Computed values

| Crystal | Symmetry | Method | Remark | top zone-centre optical mode [cm⁻¹] |
|---|---|---|---|---|
| Mo2Co2NiSi4 | P3m1 | PBEsol | without LO-TO splitting | 372 |
| CuNiRu₂ | R-3m, no. 166 | PBE | without LO-TO splitting | 245 |
| NbLaN₂Cl₂ | R3m, no. 160 | PET-OMat-S+D3(BJ) (machine-learned potential) | without LO-TO splitting | 787 |
| Sn₂HfSSe₅ | Cm, no. 8 | PET-OMat-S+D3(BJ) (machine-learned potential) | without LO-TO splitting | 282 |
| Bi₃Ga₂In | I-4m2, no. 119 | PBE | without LO-TO splitting | 175 |
| NbTa₃C₄ | P4/mmm, no. 123 | PET-MAD-S 1.6 (machine-learned potential) | without LO-TO splitting | 585 |
| CuInF4 | C2/m | PET-MAD-S 1.6 (machine-learned potential) | without LO-TO splitting | 485 |
| Cd2AsI | R3m | PBEsol | without LO-TO splitting | 209 |
| In2Al3As4Sb | R3m | PET-OMat-S (machine-learned potential) | without LO-TO splitting | 359 |
| Al₂CuAg | Imm2, no. 44 | PET-MAD-S 1.6 (machine-learned potential) | without LO-TO splitting | 316 |
| Ge2CO2 | I-4m2 | PBE+D3(BJ) | without LO-TO splitting | 792 |
| Al₄PAs₂Sb | P3m1, no. 156 | PBE | without LO-TO splitting | 411 |